Computed values

At the r2SCAN level, Ti2SO2 (space group C2) (remark: doubtful: the cell and its end members may not have kept one structure) shows an energy relative to the composition-weighted average of Ti₂O₃ and Ti₂S₃ in their Immm forms of 201.6 meV/atom.

At the TPSSh level, triclinic barium lanthanum ruthenium oxide Ba₂LaRuO₆ (space group P-1, #2) (remark: not the ground state) shows a net magnetic moment μ of 0.30 μB per atom.

According to MEAM (force field), hexagonal Si₅C (space group P-6m2, #187) has a volume per atom of 16.6 Å³ per atom.

According to r2SCAN, tetragonal Cs₂BiOF₅ (space group I4mm, #107) (remark: without LO-TO splitting) has a highest-frequency Γ mode without LO–TO splitting of 685 cm-1.

According to HSE06, monoclinic Al₂Si₂O₇ (space group C2/m, #12) has a calculated band gap E_g of 7.30 eV.

At the PBEsol level, hexagonal copper zinc arsenide CuZnAs (space group P6₃mc, #186) ((11-20) plane strained biaxially by +1.6%) shows a near-Fermi-level density of states (DOS, window half-width ≈ 0.2 eV) of 0.112 states/eV per atom, an energy difference ΔE with respect to the unstrained lattice of 2.734 meV/atom and a mean in-plane normal stress in the tension-positive convention of 1.576 GPa.

According to TASK, MgNiO2 (space group Pmmm) (-4.5% uniaxial strain along [001], other dimensions held) has a calculated band gap E_g of 2.17 eV.

At the HSE06 level, rhombohedral PdGeF₆ (space group R-3m, #166) (remark: doubtful) shows a hole effective mass (harmonic mean over directions) of 3.741 m_e.

According to r²SCAN+rVV10, trigonal Ti₃S₂Se₃Te (space group P3m1, #156) has a bulk elastic modulus of 37 GPa.

According to vdW-DF-cx, LiHf2N3 (space group P-3m1) has a formation enthalpy of -1.73 eV per atom.

At the DSH level, cubic Sr₄H₅F₃ (space group P-43m, #215) shows a calculated band gap E_g of 5.91 eV.

At the LDA (VWN) level, trigonal calcium lead telluride Ca₂PbTe₃ (space group P-3m1, #164) shows a hole effective mass (harmonic mean over directions) of 0.312 m_e.